DFT results

With PBEsol on HSE06 geometries, we obtain for fluorine replacing oxygen in monoclinic hafnium oxide [P21/c] (charge 0, spin 1/2, on the O site with 3 Hf at a mean 2.08 Å, about C1 symmetry, nucleus: Hf with 7 O at 2.06 to 2.28 Å, 3.27 Å from the atom with the most spin) (remark: hardly checked against measurements for such a metal; the orbital term is left out, and may be large; the isotropic part lacks core polarization) an isotropic ¹⁷⁷Hf hyperfine coupling a of -0.18 MHz and an axial ¹⁷⁷Hf hyperfine coupling b (A∥ = a + 2b) of 2.56 MHz.

Calculations on a vacant oxygen site complexed with a vacant oxygen site in HZO [Pc] (polar orthorhombic phase, Hf and Zr in alternate (001) planes, charge -1, spin 1/2, on the O site with 2 Hf and 2 Zr at a mean 2.19 Å and the O site with 2 Hf and 2 Zr at a mean 2.19 Å, about C1 symmetry, nucleus: Hf with 7 O at 2.04 to 2.26 Å, 3.5 Å from the atom with the most spin) with DD-PBE0 on HSE06 geometries (remark: hardly checked against measurements for such a metal; this charge is never the stable one; the isotropic part lacks core polarization) yield an isotropic ¹⁷⁷Hf hyperfine coupling a of 11.2 MHz and an axial ¹⁷⁷Hf hyperfine coupling b (A∥ = a + 2b) of -0.45 MHz.